DFT-LDA predicts that PdSnTe<sub>2</sub> (P2<sub>1</sub>/m, monoclinic) has a near-Fermi-level density of states (DOS, window half-width ≈ 0.4 eV) of 0.432 states/eV per atom.